First-principles data

| formula | space group | functional | result |
|---|---|---|---|
| BaMnGa2Ge | P4/mmm | MACE-MPA-0 (machine-learned potential) | atomic volume 22 Å³/atom |
| NiZnF4 | I-4 | HSE06 | largest on-site spin moment 1.763 μ_B |